Simulation summary

r2SCAN ΔSCF on r2SCAN+rVV10 geometries gives a surface In atom (bonded to 4 O, and to F of the adsorbate; 1.2 Å below the adsorbate-free surface's top heavy atom) beside reacted MoF6 (split into F5MoO (with O from the slab, on In) and F (on In)) on bixbyite In₂O₃(111) fluorinated to 3.4 bridge-bonded F atoms nm⁻² (coverage 0.56 per nm²) (remark: its lab check passed, but had no case like this; its calibration, in a metal, may not carry over; other products may be lower) a core-level In 3d5/2 binding energy (from the vacuum level of the adsorbate-free surface, calibrated to one measured line) of 450.23 eV. r2SCAN ΔSCF on r2SCAN+rVV10 geometries gives an In atom (in CH2In; bonded to C, and to 2 O of the surface) of the adsorbed product of the step O-InMe2* → O-In(CH2)* + CH4 (earlier: InMe3 binds at O-H and loses Me as CH4) on α-cristobalite SiO2(101) with 4.9 single silanols per nm² (coverage 0.61 per nm²) (remark: its lab check passed, but had no case like this; its calibration, in a metal, may not carry over; the product may have lower forms) a core-level In 3d5/2 binding energy (from the vacuum level of the adsorbate-free surface, calibrated to one measured line) of 450.94 eV. PBEsol ΔSCF on r2SCAN+rVV10 geometries predicts that a surface In atom (bonded to 3 P, and to N of the adsorbate; 0.1 Å below the adsorbate-free surface's top heavy atom) beside the adsorbed product of the step NH3 → NH2* + H* (NH3 dissociates at a bond to H) on clean InP(110) (coverage 0.68 per nm²) (remark: its lab check passed, but had no case like this; its calibration, in a metal, may not carry over; the product may have lower forms) has a core-level In 3d5/2 binding energy (from the vacuum level of the adsorbate-free surface, calibrated to one measured line) of 448.83 eV. PBEsol ΔSCF on r2SCAN+rVV10 geometries predicts that an In atom (bonded to 3 I, and to 3 O of the surface) of intact adsorbed InI3 on hydroxylated α-Al₂O₃ (0001) facet with bridge-bonded OH at a surface concentration of 15.3/nm² (coverage 0.73 per nm²) (remark: its lab check passed, but had no case like this; its calibration, in a metal, may not carry over) has a core-level In 3d5/2 binding energy (from the vacuum level of the adsorbate-free surface, calibrated to one measured line) of 449.02 eV. r2SCAN ΔSCF on r2SCAN+rVV10 geometries gives an In atom (in CH3In; bonded to C, and to 4 Cu of the surface) of reacted InMe3 (split into CH3In (on Cu) and 2 × CH3 (on Cu)) on bare (100)-oriented copper surface (coverage 0.99 per nm²) (remark: its lab check passed, but had no case like this; its calibration, in a metal, may not carry over; other products may be lower) a core-level In 3d5/2 binding energy (from the Fermi level, calibrated to one measured line) of 444.14 eV. HSE06 ΔSCF on r2SCAN+rVV10 geometries gives a surface In atom (bonded to 3 As, and to N of the adsorbate; 0.2 Å below the adsorbate-free surface's top heavy atom) beside the adsorbed product of the step NH3 → NH2* + H* (NH3 dissociates at a bond to H) on bare InAs(110) (coverage 0.64 per nm²) (remark: its lab check passed, but had no case like this; its calibration, in a metal, may not carry over; the product may have lower forms) a core-level In 3d5/2 binding energy (from the vacuum level of the adsorbate-free surface, calibrated to one measured line) of 448.69 eV.